Simulation summary

We ran r2SCAN, with independent particles on wurtzite InN in P63mc (gap: own, wavelength: 193, period: 100, width: 30, height: 150) and found that its film's refractive index n at 193 nm is 1.96 and its film's extinction coefficient k at 193 nm is 0.99.

We ran r2SCAN, with independent particles on ilmenite-type TiNiO3 (gap: own, wavelength: 193, period: 100, width: 30, height: 150) and found that its film's refractive index n at 193 nm is 2.04 and its film's extinction coefficient k at 193 nm is 1.58.

When Ag3PS4 in Pmn21 (gap: G0W0, wavelength: 193, period: 100, width: 30, height: 150) is calculated with r2SCAN+rVV10 with the gap of G₀W₀@r2SCAN, with independent particles, the film's refractive index n at 193 nm is 2.30 and the film's extinction coefficient k at 193 nm is 1.35.

When PbSnO3 in R-3 (gap: G0W0, wavelength: 193, period: 100, width: 30, height: 150) is calculated with r2SCAN+rVV10 with the gap of G₀W₀@r2SCAN, with independent particles, the film's refractive index n at 193 nm is 2.29 and the film's extinction coefficient k at 193 nm is 1.17.

We ran r2SCAN with the gap of G₀W₀@r2SCAN, with independent particles on CaBi2O4 in P-1 (gap: G0W0, wavelength: 193, period: 100, width: 30, height: 150) and found that its film's refractive index n at 193 nm is 2.34 and its film's extinction coefficient k at 193 nm is 1.24.

We ran r2SCAN with the gap of HSE06, with independent particles on PtBa2O3 in Immm (gap: HSE06, wavelength: 193, period: 100, width: 30, height: 150) and found that its film's refractive index n at 193 nm is 2.33 and its film's extinction coefficient k at 193 nm is 1.06.

We ran r2SCAN, with independent particles on AlNi2B2 in Cmmm (gap: HSE06, wavelength: 193, period: 100, width: 30, height: 150) and found that its film's refractive index n at 193 nm is 2.30 and its film's extinction coefficient k at 193 nm is 2.15.

We ran r2SCAN, with independent particles on Zn8MgCa5O2N8 in R-3m (gap: own, wavelength: 193, period: 100, width: 30, height: 150) and found that its film's refractive index n at 193 nm is 2.12 and its film's extinction coefficient k at 193 nm is 1.08.

When FePdAs in P21/m (gap: HSE06, wavelength: 193, period: 100, width: 30, height: 150) is calculated with r2SCAN, with independent particles, the film's refractive index n at 193 nm is 1.75 and the film's extinction coefficient k at 193 nm is 1.93.

We ran r2SCAN+U with the gap of HSE06, with independent particles on LiCuFeSnS4 in I-4 (gap: HSE06, wavelength: 193, period: 100, width: 30, height: 150) and found that its film's refractive index n at 193 nm is 2.33 and its film's extinction coefficient k at 193 nm is 0.99.

We ran r2SCAN with the gap of HSE06, with independent particles on CdZn2TeI2Br2 in I-4m2 (gap: HSE06, wavelength: 193, period: 100, width: 30, height: 150) and found that its film's refractive index n at 193 nm is 2.21 and its film's extinction coefficient k at 193 nm is 1.27.

When La4SbO3SeF in P2 (gap: HSE06, wavelength: 193, period: 100, width: 30, height: 150) is calculated with r2SCAN with the gap of HSE06, with independent particles, the film's refractive index n at 193 nm is 1.97 and the film's extinction coefficient k at 193 nm is 1.46.